Simulation summary

| crystal | symmetry | method | theoretical density [g/cc] | E_hull (compound itself excluded from the hull) [meV per atom] | cohesive energy (E_coh) [eV/atom] |
|---|---|---|---|---|---|
| CsBa2Br3Cl2 | P21/c, no. 14 | r²SCAN+rVV10 | 4.30 | 37 | 4.14 |